Simulation summary

Q: What does r²SCAN give for Ca<sub>2</sub>MgAsP in Cmc2<sub>1</sub>, orthorhombic?
A: The E(VB) − E(VB−1) is 0.00 eV.

Task: estimate the r²SCAN result for KAuO2 in Cmcm.
Answer: E(VB) − E(VB−1) 0.01 eV

Task: estimate the r²SCAN result for CaRhIrP2 in P3221.
Answer: E(VB) − E(VB−1) 0.17 eV

Task: estimate the r2SCAN+rVV10 result for C<sub>15</sub>H<sub>13</sub>ClO<sub>5</sub> in P-1, triclinic.
Answer: E(VB) − E(VB−1) 0.29 eV

Q: What does r²SCAN give for Li2LaPrO2Se2 in P4mm?
A: The E(VB) − E(VB−1) is 0.00 eV.

Task: estimate the r2SCAN+rVV10 result for CuAsCl in R-3m.
Answer: E(VB) − E(VB−1) 0.14 eV

Task: estimate the r2SCAN+rVV10 result for NaLiHg<sub>2</sub>Cl<sub>6</sub> in R-3, rhombohedral.
Answer: E(VB) − E(VB−1) 0.00 eV

Task: estimate the r2SCAN+rVV10 result for HgCd<sub>3</sub>S<sub>4</sub> in P-43m, cubic.
Answer: E(VB) − E(VB−1) 0.00 eV

Q: What does r²SCAN give for Na3Y2ScS6 in C2/m?
A: The E(VB) − E(VB−1) is 0.00 eV.

Task: estimate the r2SCAN+rVV10 result for Rb<sub>3</sub>Na<sub>2</sub>AuSb<sub>2</sub> in R-3m, rhombohedral.
Answer: E(VB) − E(VB−1) 0.00 eV

Q: What does r2SCAN+rVV10 give for C<sub>14</sub>H<sub>4</sub>N<sub>2</sub>O<sub>8</sub>Zn<sub>2</sub> in P4<sub>2</sub>/mnm, tetragonal?
A: The E(VB) − E(VB−1) is 0.00 eV.

Q: What does r2SCAN+rVV10 give for C<sub>10</sub>H<sub>12</sub>Br<sub>10</sub>S<sub>8</sub> in P-1, triclinic?
A: The E(VB) − E(VB−1) is 0.01 eV.